DFT results

fluorite calcium fluoride, defect pair of a F monovacancy and a substitutional Y impurity at the Ca site, q = 0 / r2SCAN meta-GGA / average Bader charge of 3 F atoms 2.3 Å from the defect center -0.86 e / average Bader charge of 3 Ca atoms 2.9 Å from the defect center 1.59 e / average Bader charge of 3 F atoms 2.9 Å from the defect center -0.85 e / average Bader charge of 3 F atoms 3.5 Å from the defect center -0.87 e / Bader charge of one F atom 3.6 Å from the defect center -0.85 e / average Bader charge of 2 F atoms 4.0 Å from the defect center -0.85 e
hydroxylated (001) surface of anatase TiO2 with 4.7 terminal OH groups per nm², surface Ti atom (bonded to 5 O, and to Cl of the adsorbate; 1.6 Å below the adsorbate-free surface's top heavy atom) beside intact adsorbed SiH2Cl2, coverage = 0.78/nm2 / r2SCAN+rVV10 (remark: the real surface's full reconstruction is left out; partly dissociated, with a bond stretched by over 18%) / Ti-O bond length (min) 1.77 Å / longest Ti–O bond length 2.11 Å / bond length between surface Ti and adsorbate Cl 2.43 Å
excess Ir atom in non-crystalline InGaZnO4, EF halfway between the valence and conduction band edges / HSE06 on r2SCAN geometries (remark: not checked against measurements; a learned potential made the glass; charge or spin leaves the guest in some cells; an electronic state is unsure) / lowest-energy charge state 3 e
glassy AlF3, reaction Al* + 3 F* + NH3(g) → Al vacancy + AlF3(NH3)(g) at a top Al atom (originally bonded to 5 F), 1.39 nm² surface cell / HSE06-D3(BJ)//r2SCAN+rVV10 (remark: not checked against measurements; one site of one small amorphous model) / ΔE_overall per atom removed 2.11 eV
low-cristobalite SiO2 (101) facet terminated by single silanols at 4.9/nm², N atom (in C12H30HfN3; bonded to 2 C and Hf; one of 3 alike) of the adsorbed product of the step O-H* + Hf(NEt2)4 → O-Hf(NEt2)3* + HNEt2, coverage = 0.61/nm2 / PBEsol ΔSCF on r2SCAN+rVV10 geometries (remark: not checked against measurements; the product may have lower forms) / nitrogen 1s core-electron binding-energy shift relative to N bonded to 2 C and Hf in gaseous Hf(NEt2)4 0.21 eV
amorphous In-Zn oxide (In:Zn = 1:1), O vacancy (charge +2) / r2SCAN meta-GGA (remark: not checked against measurements; a learned potential made the glass; without the cell's charged background, about 0.2 eV higher per unit of positive charge; with the core hole its sign may differ; some sites aren't minima in HSE06; some sites include a lasting rearrangement of the glass) / initial-state O 1s ⟨EB(with defect) − EB(without defect)⟩ over the same O atoms within 4 Å of the defect (average of 32 sites) 0.14 eV / ΔBE(O 1s) (initial state, with defect minus without for the same atoms, mean over O at r ≤ 4 Å from the defect, min over 32 sites) -0.25 eV / highest of 32 per-site averages of the initial-state O 1s XPS binding energy shift for oxygen within 4 Å of the defect, with respect to the same atoms in its absence 0.42 eV
single cobalt adatom on Mo(110) whose surface layer is a quarter Mg / transition-state theory on RPBE with r2SCAN+rVV10's prefactor (remark: not checked against measurements; functionals disagree on its spin; the added element's arrangement is assumed) / site-to-site jump frequency per path along the easiest direction at 25 °C 6.8e-07 s⁻¹ / site-to-site jump frequency per path along the easiest direction at 100 °C 0.0046 s⁻¹ / site-to-site jump frequency per path along the easiest direction at 250 °C 110 s⁻¹ / site-to-site jump frequency per path along the easiest direction at 400 °C 28000 s⁻¹
Ru(10-11) with one Ru atom 2.3 Å below the surface replaced by Ni / RPBE on rescaled rev-vdW-DF2 geometries (remark: the same calculation in rev-vdW-DF2 missed its lab check on pure metals) / E_f(Ni_Ru) referenced to solid Ru and FM bulk Ni 0.52 eV / E_seg (vs. equivalent site 4.4 Å deep, negative when this site is preferred) 0.17 eV
a-InGaZnO (In:Ga:Zn = 1:3:2), metal atom (of those within 4 Å) whose 1s level changes most at interstitial H (charge +1) / HSE06 ΔSCF on r2SCAN geometries (remark: not checked against measurements; a learned potential made the glass; without the cell's charged background, about 0.2 eV higher per unit of positive charge; some sites include a lasting rearrangement of the glass) / avg. ΔBE(Ga 2p) (15 Ga sites, vs. mean Ga BE of the defect-free film) 0.41 eV / Ga 2p BE shift vs. the defect-free film's Ga mean (lowest of 15 Ga sites) -0.04 eV / Ga 2p core-level binding energy shift relative to the Ga average in the defect-free film (maximum over 15 sites where the atom is Ga) 0.77 eV / avg. ΔBE(In 3d) (5 In sites, vs. mean In BE of the defect-free film) 0.22 eV / In 3d BE shift vs. the defect-free film's In mean (lowest of 5 In sites) -0.10 eV / In 3d core-level binding energy shift relative to the In average in the defect-free film (maximum over 5 sites where the atom is In) 0.45 eV
β-Si3N4 (10-10) surface without adsorbates, C atom (bonded to 3 H and Si; C-Si 1.84 Å; one of 2 alike) of intact adsorbed SiMe3(NMe2), coverage = 0.76/nm2 / PBEsol ΔSCF on r2SCAN+rVV10 geometries (remark: its lab check passed, but had no case like this; a bond of the surface opens) / C 1s core-level binding energy (CLBE, from the surface's pre-adsorption vacuum level, aligned to one measured peak) 289.96 eV
zirconium mononitride [Fm-3m], migration of the B interstitial, B substitutional on a N site by kick-out in the ground state, highest saddle of 3D migration, B coordinated by 1 N / r2SCAN meta-GGA (remark: rough, from a coarse k-mesh) / Ω_rel 11.0 Å^3
hydroxylated monoclinic HfO2(001), with 7.6 bridging OH per nm², C atom (in C12H29N3Ta; bonded to 2 H, N and C; one of 4 alike) of the adsorbed product of the step O-H* + Ta(NtBu)(NEt2)3 → O-Ta(NtBu)(NEt2)2* + HNEt2, coverage 0.95 per nm² / HSE06 ΔSCF on r2SCAN+rVV10 geometries (remark: not checked against measurements; the product may have lower forms) / core-level C 1s binding-energy shift (relative to C bonded to 2 H, N and C in gaseous Ta(NtBu)(NEt2)3, a mean over 6 such atoms) -0.50 eV
2H-WS2 (P63/mmc) with Sb on 2.08% of the S sites (7.7×10²⁰ cm⁻³), bulk layered crystal, periodic array of neutral dopants, at the undoped r2SCAN+rVV10 lattice, no spin-orbit coupling / TASK on r2SCAN+rVV10 geometries (remark: the same calculation in HSE06 missed its lab check) / hole Drude effective mass 0.891 m0 / unscreened plasma frequency 1.09 eV
amorphous In-Ga oxide (In:Ga = 1:1), O atom (bonded to 3 In and 1 Ga; 2.99 Å from the defect) at interstitial H (charge -1; as H on metal; nearest metals In at 1.8 Å, Ga at 2.9 Å, Ga at 3.0 Å, Ga at 3.2 Å and Ga at 3.3 Å) / HSE06 on r2SCAN geometries (remark: such values missed their lab check; a learned potential made the glass; usually not the lowest form at this charge) / ¹⁷O C_Q -0.80 MHz
HfO2:La (Pca2₁, 6.25% cation-site substitution, 1.56% of O sites vacant for charge balance), (001) film, +2% biaxial strain, Hf30La2O63 SQS cell, homogeneous polarization switching via Pbcm with O crossing the cation planes / r2SCAN+rVV10 (remark: not checked against measurements) / barrier height for polarization switching 161.1 meV per formula unit / energy of the switched state referenced to the as-built state, dopants staying on the same sites 7.4 meV per formula unit / spontaneous polarization Ps (half the switched charge along c) 69.6 μC/cm2
oxidation of the Si–H bond in the silicon cluster model Si(SiH3)F2–H by aqueous H2SO5, 1 mol dm⁻³ preassociated etchant, 3 further water molecules treated explicitly, oxidation in more than one elementary step / ωB97M-V/C-PCM//B3LYP-D4 (remark: this method missed its lab check; in ωB97M-V/SMD it lies below a neighboring minimum, so is no barrier from that side) / free energy of TS1 (Si–O formation with H transfer) relative to the isolated reactants at 25 °C 67.6 kJ mol⁻¹
the reaction Si2H6* → SiH3SiH2* + H* on Ru/Si-terminated CsCl-type RuSi(110) precovered with 2.1 tmm per nm², 0.97 nm² cell, tmm: trimethylenemethane / RPBE//rev-vdW-DF2 (remark: an adsorbate has partly split; it may split as it lands) / activation energy from the adsorbed reactant 0.55 eV
bare RuAl(110), ordered monolayer of the thiol C6H5F9S (R-SH → RS* + ½ H2, R = 1H,1H,2H,2H-perfluorohexyl), 2.28 molecules per nm², 2 per cell / rev-vdW-DF2 (remark: this kind of calculation missed its lab check; r2SCAN+rVV10's magnetism here may be an artefact) / coating thickness t (highest atom of the surface before coating to highest atom of the monolayer, H ignored) 7.2 Å
magnesia, defect pair of an O monovacancy and a substitutional Ga impurity at the Mg site, charge-state-specific ground-state geometry / HSE06 hybrid DFT (remark: not checked against measurements) / relaxation volume ΔV_rel of the 0 charge state 7.1 Å^3
atomic N adsorbed on AlN(0001), with three F for every four top Al atoms, coverage 1.00 per nm² / RPBE-D3//r2SCAN+rVV10 (remark: not checked against measurements; the slab has an unscreened polarization field; a bond of the surface opens) / adsorption energy, negative when adsorption is favourable -2.36 eV / adsorption energy per half N2 molecule consumed, free N2 as reference 2.69 eV
Ga2O3 in the amorphous phase, Ga atom (with a share of the trapped electrons; neighbours O at 1.86, 1.88 and 2.12 Å; nearest metal Ga at 2.37 Å; 1.75 Å from the defect) at an O vacancy with one H 3.0 Å away (charge -1; as H on metal; the missing O was bonded to 3 Ga; the metals nearest to the vacant site are Ga at 1.0 Å, Ga at 1.8 Å, Ga at 2.5 Å, Ga at 3.0 Å and Ga at 3.2 Å) / r2SCAN ΔSCF (remark: not checked against measurements; a learned potential made the glass; metals trap two of the electrons; includes a lasting rearrangement of the glass; without the cell's charged background, about 0.2 eV higher per unit of positive charge) / Ga 2p XPS binding energy shift vs. the mean over Ga atoms in the defect-free film -0.34 eV
dissociation of adsorbed SiH3Cl into adsorbed SiH3 and Cl on O-covered, Si-terminated tetragonal WSi2(112) (12.9 O nm⁻²), surface cell area 1.24 nm² / r2SCAN+rVV10//rev-vdW-DF2 (remark: the same calculation in rev-vdW-DF2 missed its lab check on clean surfaces' barriers; the surface itself rearranges; it may split as it lands; may include a further rebuilding of the surface) / activation energy from the adsorbed reactant 1.61 eV
single gas-phase pair of neutral Hf and Tl atoms, lowest-energy electronic solution found, vs. two non-interacting atoms / scalar-relativistic ωB97M-V (remark: not checked against measurements; lacks spin-orbit coupling, which matters here) / interaction energy ΔE_int at 2 Å 4.902 eV / interaction energy ΔE_int at 2.2 Å 1.500 eV / interaction energy ΔE_int at 2.4 Å -0.076 eV / interaction energy ΔE_int at 2.6 Å -0.828 eV
hawleyite (cadmium(II) sulfide), substitutional Bi impurity at the S site / r2SCAN with HSE06 band edges (remark: a further charge may be stable; this method missed its lab check) / lowest stable net charge -1 e
a-Al2O3/a-In3GaZn2O8 stack, O atom (bonded to 1 W at 1.77 Å and 1 Zn at 2.22 Å with an angle of 101°; bonded to the added W; 6.4 Å into the amorphous In3GaZn2O8 from the other interface) at W on In's site with added H (charge +4; 7.1 Å into the amorphous In3GaZn2O8 from the interface) in a stack / HSE06 ΔSCF (remark: atoms' shifts narrowly missed their lab check; one small model of the interface; includes a wider rearrangement of the stack) / O 1s binding energy shift with respect to the same atom without the defect 2.18 eV
reaction chd* → cyclo[CH2CHCHCHCHCH]* + H* on Ir(111) precovered with 3.1 acac per nm², 1.61 nm² cell, acac: acetylacetonate, chd: 1,3-cyclohexadiene / RPBE//rev-vdW-DF2 (remark: the layer has a lower arrangement that the search missed; the layer rearranges into a higher form than its reference, and a lower one may exist; the search may have missed a lower arrangement of the layer; the reactant is unbound in this method, so this means little) / activation energy from the adsorbed reactant 2.75 eV
a-InGaZnO (In:Ga:Zn = 5:1:3), Ga atom (bonded to 5 O; to 4 O without the defect; 2.76 Å from the defect) at interstitial H (charge -1; as a hydroxyl; nearest metals Zn at 2.3 Å, In at 2.6 Å, Ga at 2.8 Å, In at 2.9 Å and Zn at 3.0 Å) / HSE06 on r2SCAN geometries (remark: such values missed their lab check; a learned potential made the glass; it may ionize in a larger cell; metals trap two of the electrons, and in HSE06 such forms are almost never as stable as charge +1) / ⁷¹Ga quadrupole coupling constant (C_Q) 9.9 MHz
4H-silicon carbide [P6_3mc], defect pair of a substitutional P impurity at the C site and a substitutional Mg impurity at the Si site, 4H polytype, charge +2, spin 3/2, on the quasi-cubic site of C and the quasi-cubic site of Si, about C3v symmetry, nucleus: C with 4 Si at 1.87 to 1.90 Å, 2.85 Å from the atom with the most spin, mean of 6 alike / PBEsol on HSE06 geometries / A_iso(¹³C) 2.58 MHz / dipolar ¹³C hyperfine coupling constant T (A∥ = a_iso + 2T) 2.24 MHz / site spin magnetisation (Voronoi-cell integration) 0.068 electrons
gas-phase dissociative ionization e⁻ + ScPhCl2 → ScCl2 + Ph⁺ + 2 e⁻ / PBE0-D3(BJ)//ωB97X-D3(BJ) (remark: not checked against measurements) / thermochemical threshold at 0 K 11.70 eV
near-interface O interstitial in the m-ZrO2(001)/a-SiO2 stack, 3.6 Å into the monoclinic ZrO2 from interface 1, bonded to 1 O + 3 Zr at charge +2, bonded to 3 Zr at charge -2 / r2SCAN meta-GGA (remark: one site in one model; shallow levels aren't counted; includes a wider rearrangement of the stack; the defect moves or rebonds away from this site; its depth differs with its charge) / most stable charge state for EF at the valence band maximum of monoclinic ZrO2 2 e / most stable charge state with the Fermi level at the conduction-band minimum of monoclinic ZrO2 -2 e
the reaction MoO2Cl2* → MoOCl2* + O* on Si-terminated tetragonal MoSi2(112) precovered with 6.5 CH3 per nm², 1.24 nm² cell / optB88-vdW//rev-vdW-DF2 (remark: the same calculation in rev-vdW-DF2 missed its lab check on clean surfaces' barriers; the layer has a lower arrangement that the search missed; the surface itself rearranges; the layer rearranges into a higher form than its reference, and a lower one may exist; may include a further rebuilding of the surface) / transition-state level on the energy profile, with the gas-phase reactant as zero -2.11 eV / transition-state energy relative to that on the clean surface, both referenced to the gas phase 0.44 eV
InMe3 adsorbed on bare tetragonal SrTiO3(001), SrO-ended, intact molecule, surface coverage 0.83 nm^-2 / r2SCAN+rVV10 (remark: the real surface's reconstruction is left out) / shortest bond from adsorbate C to surface Sr 2.92 Å / shortest bond from adsorbate In to surface O 2.14 Å / largest adsorption-induced change in In-C bond length 0.055 Å